Simulation summary

BaMoO3(110) [Pm-3m] deposited on LaInO3(100) [Pnma] | r²SCAN+rVV10 with HSE06 band edges (remark: this method failed a lab check: a barrier's change between two metals on one substrate) | electron barrier 0.726 eV | hole barrier 3.62 eV